Computed values

WMo₃S₇Se (P3m1); GFN1-xTB (tight binding) (remark: doubtful: it relaxed to a cell whose proportions differ from the given one's by over 8%); volume 17.8 Å³/atom
SrGeBr₆ (Fm-3m); rev-vdW-DF2; volume 42.3 Å³/atom